Computed values

compound & space group & theory & remark & energy relative to the composition-weighted average of Rb₄AuICl₂ and K₄AuICl₂ in their P2/m forms [meV atom⁻¹] \\
\hline
monoclinic AuCl₂IK₂Rb₂ & P2/m, no. 10 & DFT (LDA) & doubtful: it includes the strain energy of another functional's geometry & 11.49 \\
monoclinic AuCl₂IKRb₃ & Pm, no. 6 & SOGGA & doubtful: it includes the strain energy of another functional's geometry & 1.024 \\